Li₄CuAlSe₄ (space group P4̄2m) was studied in r2SCANh, where its formation energy per atom equals -1.12 eV per atom.